Crystal; Space group; System; Functional; Result
Sc2TiO5; Cmc21; -; the Bethe-Salpeter equation (on r2SCAN's bands); "E_b^BSE (lowest singlet exciton) 0.959 eV; splitting between the lowest singlet and the first non-dark singlet 3 meV; exciton singlet–triplet splitting 186.9 meV"
Au1 La1 O2; P63/mmc; gap: HSE06; the Bethe-Salpeter equation (on r2SCAN's bands); "E_b^BSE (lowest singlet exciton) 0.401 eV; splitting between the lowest singlet and the first non-dark singlet 73 meV"